Computed values

When TiNb2Cu [P4mm] is calculated with rVV10, the electronic density of states near the Fermi level (within about 0.4 eV) is 1.036 states/eV per atom.
We ran HSE06 hybrid DFT on orthorhombic Nb3As2P [No. 44] and found that its electronic density of states near the Fermi level (within about 0.4 eV) is 0.169 states/eV per atom.
We ran r2SCAN+rVV10 on a neutral rubidium vacancy (V(Rb)) in orthorhombic Rb2PbTe2 [No. 72] (supercell size: 30 atoms) and found that its M_tot per cell is 0.983 μB and its maximum atom-resolved spin moment is 0.133 μB.
We ran DFT (PBEsol) on a (001)-oriented monoclinic Ba2Sr3Ca4 surface [No. 12] (8.6-Å-thick slab) and found that its WF is 2.58 eV.